First-principles data

Formula & Space group & Case & Functional & Defect formation energy [eV] \\
\hline
MoCo2Al & P4/mmm & neutral C interstitial, 32-atom cell, from the pure elements & r2SCAN+rVV10 & 0.52 \\